Calculated properties

[rVV10] WMoSTe3 (space group P3m1): frequency of the lowest Γ-point optical mode (negative values denote imaginary frequencies) = 23.21 cm-1